crystal & symmetry & theory & average volume per atom [Å³ per atom] \\
\hline
Hf2FeAl & P4/mmm & GGA-PBEsol & 17 \\